compound	space group	functional	result
PbB2S2OF2	Cm	rVV10	volume per atom 15.8 Å3/atom
ordered Mg0.2Zn0.8Te0.6Se0.4	P1	r²SCAN	mean separation ⟨d⟩ between tellurium and its 4 closest neighbors 2.673 Å